First-principles data

| compound | symmetry | case | functional | remark | result |
|---|---|---|---|---|---|
| tantalum- and nitrogen-doped tetragonal HfO2 (space group P42/nmc) with Ta on 6.25% of the cation sites and N on 3.12% of the anion sites | - | stress-free, Hf30Ta2O62N2 SQS supercell, one configuration | DFT-HSE06 | not checked against measurements; the tetragonal cell is distorted, and is tetragonal only on average | minimum pseudocubic lattice parameter 5.066 Å; intermediate pseudocubic lattice parameter 5.095 Å; max(apc, bpc, cpc) 5.236 Å |
| a-In–Ga–Zn–O with cation ratio In:Ga:Zn = 2:3:1 | - | O atom (bonded to 1 In and 2 Ga at 1.88 to 2.05 Å), quenched, defect-free, sample ID 2 | LAK on r2SCAN geometries | such values missed their lab check; a learned potential made the glass | ¹⁷O quadrupole coupling C_Q (eQV_zz/h) 6.20 MHz |
| bare Co(0001) | - | inhibitor layer of acetylacetone (enol) (bound by Hacac → C5H7O2* + ½ H2), 1.47 nm² cell | RPBE//r2SCAN+rVV10 | r2SCAN+rVV10 missed its lab check on layers' densities and losses | saturation density of molecules, until sites are exhausted or further molecules bind over 0.9 eV more weakly than the first 2.0 molecules per nm² |
| InNi2Y2 | P4/mbm | at the r2SCAN equilibrium geometry | LAK + Boltzmann transport with a constant relaxation time | the same calculation in r2SCAN missed its lab check on Hall coefficients for a constant mean free path; a component's sign depends on the scattering that is assumed | 295 K ordinary Hall coeff. (low field, B along a, − for electrons, + for holes) -1.08 ×10⁻¹⁰ m³/C; low-field ordinary Hall coefficient RH at 295 K for B ∥ c -1.26 ×10⁻¹⁰ m³/C; direction-averaged ordinary low-field Hall coefficient RH at 295 K (negative for electrons) -1.14 ×10⁻¹⁰ m³/C |
| gas-phase DEA channel AlH2(NCO) + e⁻ → AlH2 + NCO⁻ | - | - | B2GP-PLYP-D3(BJ)//ωB97X-D3(BJ) | not checked against measurements | thermochemical threshold Eth(0 K) 1.85 eV |
| rutile-phase TiO2 | - | (100) film strained 50% of the way to the lattice of IrO2, space group Pnn2 | DD-PBE0 on r2SCAN+rVV10 geometries | not checked against measurements; functionals give different space groups | calculated band-gap energy 3.10 eV |
| an isolated pair of neutral Cl and Sc atoms | - | lowest electronic state found, relative to the separate atoms | scalar-relativistic Hartree-Fock | not checked against measurements | interatomic potential at 1.6 Å 5.884 eV; interatomic potential at 1.8 Å 0.247 eV; interatomic potential at 2 Å -2.448 eV |
| beta-Si3N4 | P63/m | C on Si's site next to interstitial H, charge 0, spin 1/2, about Cs symmetry, nucleus: Si with 4 N at 1.72 to 1.77 Å, 2.72 Å from the atom with the most spin, mean of 2 alike | DD-PBE0 on HSE06 geometries | this charge is never the stable one | atomic spin population (Voronoi partitioning) 0.009 electrons |
| a-TiO2 with a surface OH coverage of 4.1 per nm² | - | reaction O-H* + MoO2Cl2 → O-MoO2Cl* + HCl at a full inhibitor layer of trimethoxy(propyl)silane (bound by Si(nPr)(OMe)3 + H* → SiC5H13O2* + CH4O; 2.0 per nm²), less one molecule per cell,, 1.46 nm² supercell, gas pressure 10 Pa | transition-state theory on ωB97M-V//r2SCAN+rVV10 | not checked against measurements; one patch of a glass that a learned potential made; with estimated vibrations | kB T² d ln k/dT for the reaction from the adsorbed state at 400 °C 1.17 eV; lg(k/s⁻¹) for the reaction starting from the adsorbed state, 400 °C 4.1; log10 of the rate constant of the reverse reaction in s⁻¹ at 400 °C 9.5; Arrhenius desorption energy E_des of the gaseous product, T = 400 °C 0.32 eV; log10 k_des (k_des in s⁻¹) for the gaseous product at 400 °C 12.6; lg of the reactive collision probability at the surface at 400 °C -3.7 |
| monoclinic (P21/c) HfO2 with Gd on 12.5% of the cation sites, Ti on 6.25% of the cation sites and compensating vacancies on 3.12% of the O sites | - | stress-free, one quasi-random Hf26Gd4Ti2O62 cell | r2SCAN+rVV10 | - | mean atomic charge of Gd from Bader analysis 2.20 e; mean atomic charge of Hf from Bader analysis 2.71 e; mean atomic charge of Ti from Bader analysis 2.32 e; mean atomic charge of O from Bader analysis -1.35 e |
| gaseous CClBr2I | - | name: dibromochloroiodomethane | PBE0-D3(BJ)//ωB97X-D3(BJ) | not checked against measurements | vertical electron affinity 1.05 eV; adiabatic electron affinity EA_ad 1.93 eV; vertical electron detachment energy of the anion 2.81 eV |
| safflorite (CoAs2) | Pnnm | DFT-r2SCAN optimised structure, c0 < a0 < b0 | HSE06 + Boltzmann transport with a constant relaxation time | the same calculation in r2SCAN missed its lab check on Hall coefficients for a constant mean free path; a component's sign depends on the scattering that is assumed; so anisotropic that a polycrystal's value can lie far from the mean | 295 K ordinary Hall coeff. (low field, B along a, − for electrons, + for holes) -1.50 ×10⁻¹⁰ m³/C; normal Hall coefficient at 295 K (low field along b, negative for n-type conduction) -1.70 ×10⁻¹⁰ m³/C; low-field ordinary Hall coefficient RH at 295 K for B ∥ c -4.50 ×10⁻¹⁰ m³/C; direction-averaged ordinary low-field Hall coefficient RH at 295 K (negative for electrons) -2.57 ×10⁻¹⁰ m³/C |
| single gas-phase pair of neutral Rb and Re atoms | - | energetically most favorable electronic state identified | scalar-relativistic r2SCAN | - | energy of the HOMO with the atoms 1.4 Å apart -3.72 eV; energy of the HOMO with the atoms 1.5 Å apart -3.70 eV; energy of the HOMO with the atoms 1.6 Å apart -3.93 eV; energy of the HOMO with the atoms 1.8 Å apart -3.73 eV; energy of the HOMO with the atoms 2 Å apart -3.57 eV; energy of the HOMO with the atoms 2.2 Å apart -3.24 eV |
| gas-phase dissociative ionization e⁻ + PCl2(OiPr) → PCl2 + OiPr⁺ (rearranged) + 2 e⁻ | - | - | B2GP-PLYP-D3(BJ)//ωB97X-D3(BJ) | not checked against measurements | thermochemical threshold Eth(0 K) 9.43 eV |
| ScAl3 | Pm-3m | Zr substituting for Al at the (111) superlattice intrinsic stacking fault (SISF), rigid-body shift (1/3)[-1-12] | DFT-r2SCAN | - | μ(Zr) at the nearest site to the fault plane 0.52 μ_B |
| freestanding Hf0.5Zr0.5O2 membrane with (001) faces and 6 cation layers, derived from the polar oIII polymorph (Pca2_1) | - | P ∥ c, alternating Hf/Zr planes, 2 H2O(ads) per face and 1 H⁺ moved (P+ face → P− face) per 26 Å² | one-shot HSE06 on r2SCAN+rVV10 orbitals and geometries | not checked against measurements; rough, as the bare film leaves this phase | energy change per cell on H2O uptake, relative to the bare film (negative if favourable) -5.020 eV |
| dissociation of an isolated IrOBr3 molecule into IrOBr2 and Br⁻ upon capture of a free electron | - | - | CCSD(T)//ωB97X-D3(BJ) | not checked against measurements; some of this molecule's thresholds have a large triples correction | thermochemical threshold Eth(0 K) -1.50 eV |
| pristine W(110) | - | (cyclopentadienyl)trimethoxohafnium adsorbed on a full inhibitor layer of acetic acid (bound by AcOH → C2H3O2* + ½ H2; 7.4 per nm²), 1.48 nm² surface unit cell | optB88-vdW//r2SCAN+rVV10 | not checked against measurements | adsorption energy for molecular (undissociated) adsorption, negative if favourable -0.70 eV |
| the reaction CH3CN* → CH2CN* + H* on Co/Si-terminated CoSi(100) | - | - | optB88-vdW//rev-vdW-DF2 | not checked against measurements | reaction energy with each species adsorbed separately 0.47 eV |
| bare α-Al2O3(0001) | - | C atom (bonded to 3 H and C; C-C 1.48 Å) of intact adsorbed acetylacetone (enol), coverage 0.73 per nm² | PBEsol ΔSCF on r2SCAN+rVV10 geometries | at best metastable, as a reacted form is lower | C 1s binding energy (referenced to the vacuum level of the adsorbate-free surface, calibrated to one measured line) 290.59 eV |
| 4H-SiC | - | Br dopant on a C site, 4H phase, defect on the C h site, charge state +3, without free-carrier scattering, orientationally averaged | r2SCAN + T-matrix and Boltzmann transport | this method missed its lab check on dopants that give free carriers; the defect's scattering is probably a little low; rough, as it's largely extrapolated to long waves | lattice thermal conductivity at 300 K for a defect concentration of 1 × 10²¹ cm⁻³ 64.4 W/(m·K) |
| gas-phase dissociation n-C3F7I → C2F5 + CF2I | - | parent molecule: heptafluoro-1-iodopropane | r2SCAN-D4//ωB97X-D3(BJ) | not checked against measurements | BDE at 0 K 3.32 eV |
| the reaction IrF6* + AlH3* → IrF5* + AlH3F* on Ir(111) | - | - | r2SCAN+rVV10//rev-vdW-DF2 | the same calculation in rev-vdW-DF2 missed its lab check; a bond is so stretched that an adsorbate may be little more than its pieces; the barrier may be far too high, as the path may not begin at the reactant's lowest pose | ΔE‡ from the separately adsorbed reactants 0.37 eV |
| C | Fd-3m | in compression along [100], other stresses relaxed | DFT-r2SCAN | - | strain energy at 0.8% compressive strain 1.3 meV per atom; strain energy at 2% compressive strain 7.9 meV per atom; strain energy at 4% compressive strain 31.7 meV per atom; strain energy at 6% compressive strain 72.0 meV per atom; strain energy at 8% compressive strain 129.0 meV per atom; strain energy at 10% compressive strain 203.3 meV per atom |
| gas-phase reaction Os(CO)4 → Os(CO)3 + CO | - | - | a collision-limit estimate on r2SCAN-D4//PBE0-D3(BJ) | not checked against measurements | log₁₀ of the upper-bound high-pressure-limit rate coefficient in s⁻¹ at 200 °C -4.5; log₁₀ of the upper-bound high-pressure-limit rate coefficient in s⁻¹ at 300 °C -0.5; log₁₀ of the upper-bound high-pressure-limit rate coefficient in s⁻¹ at 400 °C 2.3 |
| O vacancy near the SiO2/4H-SiC(1-100) interface | - | site in the amorphous SiO2 film, 5.5 Å off interface 2, CN = 2 (Si) | DFT-r2SCAN | one site in one model; shallow levels aren't counted | stable charge state q at EF = EV (4H-SiC) 2 e; stable defect charge in the n-type limit (EF = E_CBM) of 4H-SiC 0.00 e |
| the reaction CH3CH(CH3)OH* → CH3C(CH3)OH* + H* on Ru(0001) | - | - | optB88-vdW//rev-vdW-DF2 | the same calculation in rev-vdW-DF2 missed its lab check | Ea from the adsorbed reactant 0.92 eV; ETS relative to the gas-phase reactant -0.05 eV |
| amorphous In-Zn-O with In:Zn = 1:1 | - | O atom (bonded to 4 In; 3.18 Å from the defect) at interstitial H (charge +1; as a hydroxyl; nearest metals In at 2.6 Å, Zn at 2.6 Å, In at 2.7 Å, In at 2.9 Å and In at 3.0 Å) | LAK on r2SCAN geometries | such values missed their lab check; a learned potential made the glass; includes a lasting rearrangement of the glass | ¹⁷O quadrupole coupling C_Q (eQV_zz/h) 0.80 MHz |
| extra Ca atom in organosilicate glass (SiCOH) with one methyl group to three Si | - | charge state q = +1, lowest-energy site per supercell, averaged over supercells | DFT-r2SCAN | this method missed its lab check; the glass is a bond-switching model | d_min(Ca–X), X = any neighbouring atom 2.18 Å |
| junction of two fcc Rh(111) electrodes with 12.4 Cl atoms per nm² between them | - | written from bottom to top, close-packed rows parallel, upper lead a twin of the lower | DFT-PBEsol | the same calculation in r2SCAN missed its lab check; an idealized interface; a small or negative work is unsure | work of separation W_sep at the weakest plane 0.03 J/m2 |
| wurtzite CoO(0001) with 5.7 bridging OH per nm² (a model of cobalt's native oxide) | - | reaction O-H* + Ru(EtCp)2 → O-Ru(EtCp)* + EtCpH (Ru(EtCp)2 = bis(ethylcyclopentadienyl)ruthenium) at a full inhibitor layer of acetic acid (bound by AcOH + OH* → C2H3O2* + H2O; 5.7 per nm²), less one molecule per cell,, 1.40 nm² cell, gas at 10 Pa | transition-state theory on optB88-vdW//r2SCAN+rVV10 | not checked against measurements; from a constrained structure, not a true saddle; this method nearly closes the oxide's gap; with estimated vibrations | log10 of the site-normalized net reaction rate in s⁻¹ at 150 °C, with competing channels neglected -28.6; log10 of the site-normalized net reaction rate in s⁻¹ at 250 °C, with competing channels neglected -23.3; log10 of the site-normalized net reaction rate in s⁻¹ at 350 °C, with competing channels neglected -19.7 |
| single oxygen vacancy with an added NH unit near the amorphous HfO2/amorphous InGa3Zn2O8 heterointerface | - | 0.7 Å deep in a-InGa3Zn2O8, measured from interface 1 | DFT-HSE06 | one site in one model; the passivant doesn't stay bonded at the defect; this method missed its lab check | a_iso (14N, atom with the most spin, q = +3) 32.7 MHz |